{"formula": "Fe4Hf5Nb(101) surface", "sg": "P4/mmm, #123", "case": "9.2 Å thin film", "xc": "N12", "electronic density of states near the Fermi level (within about 0.2 eV) [states/eV per atom]": 1.008, "spin polarization P close to the Fermi level [%]": -2.98, "maximum atom-resolved spin moment [Bohr magnetons]": 1.878}
{"formula": "SnSi2N4", "sg": "Pm", "case": "Cr substituting for Si (site 3 of 4), 1 in 8", "xc": "MS2", "cell spin magnetic moment [Bohr magnetons]": 2, "maximum atom-resolved spin moment [Bohr magnetons]": 1.734}
{"formula": "CoNbTi2", "case": "slab model of the (110) surface, ~8 Å thick, indexed on the ordered crystal's axes, outermost Co replaced by Fe", "xc": "DFT-PBEsol", "average distance from each atom to its closest neighbor [Å]": 2.508, "geometric thickness (center to center of the outermost atoms) [Å]": 6.422, "distance from a substituent to the closest unsubstituted atom of the slab [Å]": 2.369}
{"formula": "CaCo6Sb4", "sg": "P-6m2, #187", "xc": "hybrid DFT (HSE06)", "electronic density of states near the Fermi level (within about 0.4 eV) [states/eV per atom]": 0.255, "spin polarization P close to the Fermi level [%]": 9.97, "maximum atom-resolved spin moment [Bohr magnetons]": 1.698}
{"formula": "As2CaMn2", "sg": "P-3m1, #164", "xc": "DFT-PBEsol", "electronic density of states near the Fermi level (within about 0.4 eV) [states/eV per atom]": 0.496, "maximum atom-resolved spin moment [Bohr magnetons]": 3.301}
{"formula": "CdS4SeZn4", "sg": "I-4m2, #119", "case": "I_Se defect, site fraction 1/5", "xc": "optPBE-vdW", "remark": "doubtful: it includes the strain energy of another functional's geometry", "substitution energy [eV]": 1.39}
{"formula": "BaO6PtRu(11-20) surface", "sg": "P312, #149", "case": "10.5 Å thin film", "xc": "DFT (r2SCAN)", "maximum atom-resolved spin moment [Bohr magnetons]": 1.567}
{"formula": "HfS2SeTe3Zr2", "sg": "Cm, #8", "xc": "rVV10", "formation energy per atom [eV per atom]": -1.18}
{"formula": "CsHgNaTe2", "sg": "I-4m2, #119", "xc": "DFT-PBEsol", "compression modulus [GPa]": 19}
{"formula": "AgPdZn2(110) surface", "sg": "P4/mmm, #123", "case": "6.0 Å thin film", "xc": "DFT-PBEsol", "work function Φ [eV]": 4.54}
{"formula": "Pd (palladium)", "case": "(311) surface plane, 10.5 Å thin film", "xc": "OFR2", "electronic density of states near the Fermi level (within about 0.2 eV) [states/eV per atom]": 2.191}
{"formula": "RuI3 (ruthenium triiodide)", "sg": "P63/mcm, #193", "case": "neutral I_i defect, 24 atoms per supercell", "xc": "GAM", "remark": "doubtful: the cells may differ in a second way, such as a distortion that only some of them made, so their differences needn't come from the stated change", "electronic density of states near the Fermi level (within about 0.4 eV) [states/eV per atom]": 0.549}